Calculated properties

formula & symmetry & case & theory & result \\
\hline
monoclinic Al₃As₂PO₁₂ & C2 & - & revPBE+D3(BJ) & conduction-band effective mass 0.73 m0 \\
monoclinic AlGaO₃ (010) surface & Cc & 5.6 Å thick film & HSE06@PBE & conduction band minimum below the vacuum level 3.5 eV \\